compound & space group & method & closest Ni–Al contact distance [Å] & Ni–Ni nearest-neighbor distance [Å] & closest Mn–Ni contact distance [Å] \\
\hline
MnNi4Al & C2/m & DFT (r2SCAN) & 2.48 & 2.49 & 2.50 \\